According to HSE06, CdIn$_{2}$Cl$_{4}$ (I4/mmm, no. 139) has a theoretical band gap of 3.2 eV.
According to HSE06, PbF$_{2}$ (P-62c, no. 190) has a theoretical band gap of 5.2 eV. In experiments on PbF2 (phase not stated), the band gap is 5.8 eV (300 K).
At the r2SCAN level, Ba$_{2}$HfTiO$_{6}$ (Fm-3m, no. 225) shows a theoretical band gap of 2.9 eV. Experimentally, BaHf0.5Ti0.5O3 (alloy, amorphous) has an optical gap of 4.6 eV (film, spectroscopic ellipsometry).
At the HSE06 level, Hg$_{2}$OI (C2/c, no. 15) shows a theoretical band gap of 1.6 eV.
At the r2SCAN+rVV10 level, Rb$_{2}$AgTaS$_{4}$ (Fddd, no. 70) shows a theoretical band gap of 2.8 eV.
According to HSE06, MgZnS$_{2}$ (I-42d, no. 122) has a theoretical band gap of 4.0 eV.
At the DD-r2SCANH level, MgBe2P2 (P-3m1) shows a theoretical band gap of 1.6 eV.
According to r2SCAN+U, CsMnCl$_{3}$ (R-3m, no. 166) has a theoretical band gap of 4.5 eV.
At the r2SCAN level, AgTiO3 (Im-3) shows a theoretical band gap of 0.0 eV.
According to r2SCAN, Hg3Cd (Fm-3m) has a theoretical band gap of 0.0 eV.
At the HSE06 level, LiOH (Imm2, no. 44) shows a theoretical band gap of 7.0 eV.
According to HSE06, Lu$_{2}$CuPS$_{2}$ (R3m, no. 160) has a theoretical band gap of 1.1 eV.